Calculated properties

| formula | space group | functional | result |
|---|---|---|---|
| Bi2SiO5 | Cmc21 | r²SCAN | flatness of the minimum-surface-energy crystal shape 1.02; percentage of total facet area from the dominant form in the equilibrium morphology 52 %; average surface energy of the equilibrium crystal shape 0.81 J m⁻²; nanoparticle formation energy (size 5 nm) -1.888 eV per atom |
| LiAl3Ti2O9 | P3, trigonal | r²SCAN | flatness of the minimum-surface-energy crystal shape 1.09 |